Calculated properties

CoPd (P3m1) / MGGAC / D(E) averaged from about 0.4 eV below to about 0.4 eV above EF 0.858 states/eV per atom / spin polarization near the Fermi level -56.61 % / largest atomic spin magnetic moment 2.072 μ_B; vs experiment: CoPd (phase not stated): ordered moment 2 μB (for Co, neutron diffraction)
AuAg7 (Fm-3m), neutral missing gold atom, cell size N_atoms = 32 / HSEsol (remark: doubtful) / D(E) averaged from about 0.4 eV below to about 0.4 eV above EF 0.226 states/eV per atom
UFeSi (Pnma) / HSE / D(E) averaged from about 0.4 eV below to about 0.4 eV above EF 0.929 states/eV per atom
V4SiSb2 (C2/c), substitutional germanium impurity at the silicon site, 1/4 substitution / GGA-PBEsol / D(E) averaged from about 0.4 eV below to about 0.4 eV above EF 0.851 states/eV per atom
YPdTl (P31m) / HSEsol / D(E) averaged from about 0.4 eV below to about 0.4 eV above EF 0.505 states/eV per atom
WSn3S4Se4 (R3m), substitutional phosphorus impurity at the sulfur site (next to 3 Sn), 1/8 substitution / LDA+SOC (remark: doubtful: the average over energy may be far from the value at the Fermi level itself, and can even change the other way) / D(E) averaged from about 0.4 eV below to about 0.4 eV above EF 0.429 states/eV per atom
NbV5IrAu (Pmm2) / GGA-PBEsol / D(E) averaged from about 0.4 eV below to about 0.4 eV above EF 1.083 states/eV per atom / Hill-averaged shear modulus GH 101.4 GPa / Hill Young's modulus EH 265.0 GPa / highest zone-center phonon frequency of the computed cell 330.4 cm⁻¹ / energy of mixing ΔE_mix (reference states: V6IrAu and Nb6IrAu, both in space group Pm-3) 32.53 meV/atom / Hill-averaged Poisson ratio 0.307
CaMgLa4Zn6 (I4/mmm) / LDA / D(E) averaged from about 0.4 eV below to about 0.4 eV above EF 0.781 states/eV per atom / energy of mixing ΔE_mix (reference states: CaLa2Zn3 and MgLa2Zn3, both in space group P4/mmm) -3.260 meV/atom
AlB2-type NbB2 (P6/mmm), substitutional sulfur impurity at the boron site, 1/16 substitution / r²SCAN / D(E) averaged from about 0.4 eV below to about 0.4 eV above EF 0.396 states/eV per atom
Sr2Pd5P2 (P4/mmm), neutral missing strontium atom (16-fold site), cell size N_atoms = 36 / rev-vdW-DF2 / D(E) averaged from about 0.4 eV below to about 0.4 eV above EF 0.443 states/eV per atom
HfTaPt2Si2 (Pmn21) / GGA-PBEsol / D(E) averaged from about 0.4 eV below to about 0.4 eV above EF 0.449 states/eV per atom / energy of mixing ΔE_mix (reference states: HfPtSi and TaPtSi, both in space group Pnma) 6.491 meV/atom
VCl2I (Amm2) / LDA / D(E) averaged from about 0.4 eV below to about 0.4 eV above EF 0.670 states/eV per atom / spin polarization near the Fermi level 80.43 % / largest atomic spin magnetic moment 1.866 μ_B
Co3CuS8 (R-3), substitutional selenium impurity at the sulfur site (next to 3 Co and 1 S), 1/16 substitution / r²SCAN+SOC / D(E) averaged from about 0.4 eV below to about 0.4 eV above EF 0.551 states/eV per atom
Zr2V3Ir (R-3m), substitutional platinum impurity at the iridium site, x_Pt = 12.5% / GGA-PBEsol (remark: doubtful: the average over energy may be far from the value at the Fermi level itself, and can even change the other way) / D(E) averaged from about 0.4 eV below to about 0.4 eV above EF 0.902 states/eV per atom
SrSi2 (R-3m), neutral missing silicon atom (site 1 of 2), cell size N_atoms = 24 / HSE / D(E) averaged from about 0.4 eV below to about 0.4 eV above EF 0.191 states/eV per atom
HfZrGa2 (C2), neutral missing gallium atom (next to 2 Ga, 5 Hf and 2 Zr), cell size N_atoms = 32 / GGA-PBEsol / D(E) averaged from about 0.4 eV below to about 0.4 eV above EF 0.672 states/eV per atom
SrYIr4 (F-43m), neutral iridium-on-yttrium antisite defect, cell size N_atoms = 24 / HSE / D(E) averaged from about 0.4 eV below to about 0.4 eV above EF 0.515 states/eV per atom
Mo2CrIr5 (Amm2), neutral molybdenum-on-iridium antisite defect (site 2 of 3), cell size N_atoms = 32 / r²SCAN / D(E) averaged from about 0.4 eV below to about 0.4 eV above EF 0.693 states/eV per atom
BaMgAg (I4/mmm), neutral missing magnesium atom, cell size N_atoms = 30 / HSE / D(E) averaged from about 0.4 eV below to about 0.4 eV above EF 0.636 states/eV per atom
CuSbF6 (P-31c), substitutional nickel impurity at the copper site, 1/6 substitution / r²SCAN / D(E) averaged from about 0.4 eV below to about 0.4 eV above EF 0.165 states/eV per atom / spin polarization near the Fermi level -32.16 % / M_tot per cell 1.939 μ_B / largest atomic spin magnetic moment 1.721 μ_B
CaLaPt2Ni6B2 (P6/mmm) / HSEsol (remark: doubtful: the average over energy may be far from the value at the Fermi level itself, and can even change the other way) / D(E) averaged from about 0.4 eV below to about 0.4 eV above EF 0.229 states/eV per atom
TaCu2Al (P4mm), substitutional cadmium impurity at the aluminum site, 1/8 substitution / GGA-PBEsol / D(E) averaged from about 0.4 eV below to about 0.4 eV above EF 0.422 states/eV per atom
Hf6PtIn2 (P-62m) / MS0 / D(E) averaged from about 0.4 eV below to about 0.4 eV above EF 0.934 states/eV per atom
MoTaS2Se2 (P-6m2), neutral tantalum self-interstitial, cell size N_atoms = 24 / vdW-DF-cx / D(E) averaged from about 0.4 eV below to about 0.4 eV above EF 0.288 states/eV per atom
Hf3ZrFe4 (P4/mmm) / HSE / D(E) averaged from about 0.4 eV below to about 0.4 eV above EF 0.136 states/eV per atom
2H-NbSe2 (P63/mmc), Mg substituting for Nb, 1 in 8 / rVV10 / D(E) averaged from about 0.4 eV below to about 0.4 eV above EF 0.660 states/eV per atom
In3Sn4 (I4/mmm) / GGA-PBEsol / D(E) averaged from about 0.4 eV below to about 0.4 eV above EF 0.499 states/eV per atom
Y2ZnAl (Fm-3m), Mg substituting for Zn, 1 in 8 / HSE12 / D(E) averaged from about 0.4 eV below to about 0.4 eV above EF 0.425 states/eV per atom
TaVRh6 (P4/mmm), Ti substituting for Ta, 1 in 4 / r²SCAN+D3(BJ)-ATM / D(E) averaged from about 0.4 eV below to about 0.4 eV above EF 0.606 states/eV per atom
Ir4NiPd4 (Imm2) / HSE / D(E) averaged from about 0.4 eV below to about 0.4 eV above EF 0.912 states/eV per atom / energy of mixing ΔE_mix (reference states: Ir4Ni5 and Ir4Pd5, both in space group I4/mmm) 13.71 meV/atom
La3Pd4 (P21/m), neutral missing palladium atom (next to 6 La and 3 Pd), cell size N_atoms = 28 / r²SCAN / D(E) averaged from about 0.4 eV below to about 0.4 eV above EF 0.609 states/eV per atom
YGa3Al2 (P-3m1), neutral missing gallium atom (14-fold site), cell size N_atoms = 36 / r²SCAN / D(E) averaged from about 0.4 eV below to about 0.4 eV above EF 0.324 states/eV per atom